Within r²SCAN+rVV10+SOC, Se substituting for P (Se_{P}) in rhombohedral ordered ScP0.5As0.5 in R-3m (1 in 13) (remark: doubtful) is found to have a substitutional energy of -1.09 eV. Within r2SCAN meta-GGA, a neutral Si vacancy in LaCu6Si2 in P4/mmm (36-atom cell) is found to have a near-Fermi-level density of states (DOS, window half-width ≈ 0.4 eV) of 0.359 states/eV per atom. Within r2SCAN meta-GGA, a neutral Sn vacancy defect (Vac_{Sn}) in tetragonal Sn2InNi9 in P4/mmm (48-atom cell) is found to have a mean outward relaxation of the nearest neighbours around the defect of -0.105 Å and a maximum host-atom displacement Δr_max of 0.120 Å. Sn substituting for In (Sn_{In}) (site 2 of 2) in tetragonal In3ZnSc12 in P4/mmm (1 in 6) was studied in HSE06 hybrid DFT, where its near-Fermi-level density of states (DOS, window half-width ≈ 0.4 eV) equals 1.166 states/eV per atom. Within r2SCAN meta-GGA, the (100) surface plane of tetragonal AlPd2LaMg in P4/nmm (12.8 Å film) is found to have a mean NN distance of 2.671 Å, a z_max − z_min of the slab's atomic positions of 11.05 Å and a minimum interatomic distance of 2.451 Å. N substituting for O (N_{O}) in rhombohedral CoMgO3 in R-3 (1 in 24) was studied in r2SCAN meta-GGA, where its net μ_spin per cell equals 7 μ_B and its highest spin magnetic moment among all atomic sites equals 0.919 μ_B. monoclinic Zn2CaCs2S4 in C2/m was studied in r2SCAN meta-GGA, where its E_form equals -1.49 eV per atom. Within r2SCAN meta-GGA, a neutral Ba vacancy defect (Vac_{Ba}) (site 3 of 3) in orthorhombic ordered BaSe0.25Te0.75 in Pmmm (32-atom cell) is found to have a mean outward relaxation of the nearest neighbours around the defect of 0.097 Å and a maximum host-atom displacement Δr_max of 0.259 Å. Within TASK, the (11-20) surface of CdHg4Se2Te3 in R3m (6.8 Å film) is found to have an electron affinity (EA) of 3.85 eV. Within r²SCAN+D3(BJ), a two-dimensional structure of orthorhombic AuAsTe in Pca2_1 (1 layer) is found to have an electron affinity (EA) of 4.04 eV. Within r2SCAN meta-GGA, orthorhombic Al3Ni2Ru2Ti in Amm2 is found to have an E_form of -0.74 eV per atom. Within r2SCAN meta-GGA, the (001) surface plane of monoclinic Pd5Ti2 in C2/c (10.6 Å film) is found to have a mean NN distance of 2.523 Å, a z_max − z_min of the slab's atomic positions of 9.758 Å and a minimum interatomic distance of 2.426 Å. Within DFT (PBEsol), a neutral Ge vacancy defect (Vac_{Ge}) (next to 1 Ge, 1 Rh and 7 Y) in triclinic RhY3Ge3 in P-1 (28-atom cell, from the pure elements) is found to have a defect formation enthalpy ΔHf of 3.22 eV. The (10-10) surface plane of hexagonal MnTaGe in P-62m (5.6 Å film) was studied in DFT (PBEsol), where its surface formation energy equals 2.70 J/m^2. tetragonal NiCaAsN in P4/nmm was studied in MACE-MPA-0 (machine-learned potential), where its V/N equals 15.1 Å³ per atom. Within DFT-LDA, a two-dimensional structure of trigonal Hf3S2SeTe3 in P31m (3 layers) (remark: doubtful) is found to have a vacuum work function of 4.97 eV.